Simulation summary

Calculations on Cl at the Se position in ordered WS₁.₅Se₀.₅ [P3m1, no. 156] (substitution level 1/4) with DFT-r2SCAN yield a calculated largest gap near EF of 0.546 eV and a calculated energy separation between the highest filled and lowest empty states of 0.000 eV.
With DFT-HSE06, we obtain for Ag at the Hg position in Zn₂HgS₂Se [P3m1, no. 156] (substitution level 1/4) a calculated largest gap near EF of 1.580 eV and a calculated energy separation between the highest filled and lowest empty states of 0.000 eV.
Calculations on neutral interstitial Ge in Cd₄GeSiO₈ [P2/m, no. 10] (28-atom host supercell) with DFT-PBEsol yield a calculated largest gap near EF of 1.135 eV and a calculated energy separation between the highest filled and lowest empty states of 0.089 eV.
Calculations on P at the O position (site 3 of 7) in Zr₂La₂GeO₉ [C2/m, no. 12] (substitution level 1/18) with DFT-HSE06 yield a calculated largest gap near EF of 1.431 eV, a calculated energy separation between the highest filled and lowest empty states of 1.431 eV, a net spin magnetisation per cell of 1 Bohr magnetons and a largest single-site spin moment (m_max) of 0.413 Bohr magnetons.
Calculations on Bi₁₇CdAg₆S₃₀ [Cm, no. 8] with OFR2 yield a calculated largest gap near EF of 0.682 eV and a calculated energy separation between the highest filled and lowest empty states of 0.000 eV.
Calculations on Se substituting for Br in a sheet of Sc2O2ClBr (1 in 4) with MS-PBEl yield a calculated largest gap near EF of 2.270 eV and a calculated energy separation between the highest filled and lowest empty states of 0.668 eV.
With DD-RSH-CAM, we obtain for Sn at the Si position in SiTe [Cmc2₁, no. 36] (substitution level 1/24) a calculated largest gap near EF of 0.983 eV and a calculated energy separation between the highest filled and lowest empty states of 0.983 eV. When undoped SiTe (amorphous) is measured, the optical gap is 1.24 eV (mobility edge to mobility edge transition, pump-probe reflectivity).
Calculations on neutral interstitial Mg in Cd₄Mg₂S₅Se [Cm, no. 8] (36-atom host supercell) with DD-r2SCANH (remark: doubtful) yield a calculated largest gap near EF of 1.820 eV and a net spin magnetisation per cell of 0.000 Bohr magnetons.